Computed values

When the first intermediate in HCl-induced Al–As bond rupture in water for an AlCl₂(H₂O)–AsH₂ cluster representing AlAs (3 further explicit waters, etchant at 1 mol/L, its parts already together, a path on which the metal first binds the new group; at this point: with the bond whole and no new group other than water on the metal) is calculated with B3LYP-D4/C-PCM, the Al-As distance (bond to the leaving group) is 2.679 Å.